orthorhombic Mo3VS2Te6 (Pmm2, no. 25) by rev-vdW-DF2 -> formation energy -0.4 eV/atom
trigonal ordered In0.5Al0.5P0.5As0.5 (11-20) surface (P3m1, no. 156), 4.1 Å film by DFT (PBE) -> ionization energy 5.6 eV
tetragonal niobium nitride (Nb4N5) (I4/m, no. 87) by DFT (PBEsol) -> density of states within about 0.2 eV of the Fermi level 0.209 states/eV per atom
Al2CS (R3m), (11-20) surface, 8.7 Å film by DFT (r2SCAN) -> electron affinity 3.8 eV
trigonal Mg2ZnCd3SSe5 (P3m1, no. 156) by DFT (PBEsol) -> calculated band gap 0.8 eV
tetragonal Cu-Bi compound CuBi2 (101) surface (I4/mcm, no. 140), 4.4 Å film by DFT (PBEsol) -> work function 3.8 eV
In2TeSe (Cm), sheet, 2 layers by PBEsol+D3 (remark: doubtful) -> ionization energy 5.2 eV
rhombohedral cobalt platinum nickel silicide (CoPt2NiSi2) (R3m, no. 160) by MACE-MPA-0 (machine-learned potential) -> elastic constant C44 65.31 GPa
monoclinic ordered Hf0.5Zr0.5Se0.5S2.5 (Pm, no. 6), 2D sheet, 2 layers by rev-vdW-DF2 (remark: doubtful) -> electron affinity 5.1 eV
monoclinic In-Sn compound In4Sn (C2/m, no. 12) by PET-OMAD-S (machine-learned potential) -> volume 26 Å³/atom
orthorhombic ordered Sn0.5Si0.5O2 (C222_1, no. 20) by PBE0@PBE -> calculated widest gap near the Fermi level 5.501 eV, calculated gap between filled and empty levels 5.501 eV
tetragonal tin lead oxide (SnPbO2) (P4/nmm, no. 129) by DFT (PBE) -> calculated smallest direct gap 1.705 eV